Task: estimate the WC result for LiNbIrAl [No. 216].
Answer: G_VRH 96.94 GPa, Young's modulus E in the Hill approximation 246.1 GPa, C11 258.9 GPa, C12 137.4 GPa, C44 132.7 GPa and Poisson's ratio from the Hill-averaged bulk and shear moduli 0.269